Calculated properties

| Compound | Space group | System | Method | Result |
|---|---|---|---|---|
| AlCl3 | C2/m | (010) surface | r2SCAN+rVV10 | γ$_{surf}$ 0.28 J/m^2 |
| Ag$_{2}$In$_{2}$S$_{5}$Zn | Cm, No. 8 | - | Boltzmann equation in r2SCAN+rVV10 | proportion of κ$_{lat}$ due to interband phonon tunnelling at 300 K (r2SCAN with vdW interactions) 10.5 %; ratio of maximum to minimum directional lattice thermal conductivity at 300 K from the Boltzmann transport equation with the r2SCAN functional 2.10; worst-direction phonon thermal conductivity k$_{ph}$ at 300 K (Boltzmann transport, r2SCAN) 0.80 W/(m·K); mean relative phonon linewidth at 300 K (dispersion-corrected r2SCAN) 3.1 %; κ$_{l}$,avg (300 K, phonon BTE, r2SCAN) 1.15 W/(m·K) |
| BPSi$_{2}$ | I$\bar{4}$2d, No. 122 | - | Meep, on r2SCAN with the gap of HSE06 | 193 nm extinction ratio as a wire-grid polarizer 24.5 dB; pass-axis transmittance of the wire grid at 193 nm 42 % |
| YTi2Fe9 | R-3m | j: 1.15, double counting: fixed, bands: r2scan, kelvin: 600 | r2SCAN+DMFT at 600 K with J = 1.15 eV and a fixed double counting | sensitivity of the electrical resistivity to a factor-of-ten decrease in the assumed scattering rate 3 %; DMFT power factor in the paramagnetic state at 600 K 0.0 μW/(cm K²); paramagnetic-state electron thermal conductivity at 600 K from dynamical mean-field theory 11.6 W/(m·K) |
| Na3Mg2SbO6 | C2/m | - | HSE06 hybrid DFT | calculated min. direct gap 5.35 eV |
| As$_{2}$BaMnO$_{8}$ | C2/m, No. 12 | - | r2SCAN+U | magnetic moment 0.00 μB per atom |
| Fe2Ga2Sb2O9 | Pbam | - | r2SCAN+U | modulus of rigidity 55 GPa; Young modulus 139 GPa |
| Pu2Mo2C3 | C2/m | - | Meep, on r2SCAN | image contrast of the mask's dense lines 95.1 %; reticle-induced offset in best focus between two pitches 6.4 nm |
| CuIn$_{3}$P$_{2}$Te$_{2}$ | P$\bar{4}$m2, No. 115 | - | HSE06 hybrid DFT | calculated E$_{gap}$ 0.81 eV |
| Hg$_{4}$In$_{5}$Te | C2/m, No. 12 | - | r2SCAN+rVV10 | smallest principal value of the plasma frequency tensor 5.37 eV; ħω_p (largest principal component) 6.56 eV; plasma frequency for light polarized along a 6.56 eV; plasma frequency along the b axis 6.50 eV; unscreened plasma frequency along c 5.40 eV; rms Fermi velocity 9.90 10⁵ m/s |
| GdLiTe$_{2}$ | R$\bar{3}$m, No. 166 | - | harmonic phonons (r2SCAN, with PBEsol's Born charges) | ZPVE (r²SCAN) 20.2 meV/atom; ω$_{max}$ (r2SCAN) 261 cm⁻¹; lowest r2SCAN phonon frequency at zone-boundary points q = G/2 (negative if imaginary) 25 cm⁻¹; upper edge divided by lower edge of the lowest-frequency gap in the r2SCAN phonon spectrum (set to 1 without a gap) 1; volumetric lattice heat capacity C$_{V}$/V at 298 K from r2SCAN harmonic phonons 1.368 MJ/(m³·K) |
| ordered ZnTe$_{0.25}$Se$_{0.75}$ | R3m, No. 160 | - | HSEsol | calculated min. direct gap 1.40 eV; calculated band gap in the presence of spin-orbit coupling 1.10 eV; density ρ 5.48 g/cm3; signed distance to the hull of all other phases (positive above) 22 meV/atom |
| O$_{6}$Pb$_{2}$SbTm | C2/c, No. 15 | - | r2SCANh | formation energy -2.09 eV per atom |
| ReTi$_{2}$ | P$\bar{3}$m1, No. 164 | - | r2SCAN meta-GGA | modulus of rigidity 75 GPa; Young modulus 199 GPa |
| body-centered cubic V | - | - | Meep, on r2SCAN | 248 nm extinction ratio as a wire-grid polarizer 27.8 dB; pass-axis transmittance of the wire grid at 248 nm 68 % |
| Y3ScO6 | R-3 | (11-23) surface | r2SCAN+rVV10 | γ$_{surf}$ 1.57 J/m^2 |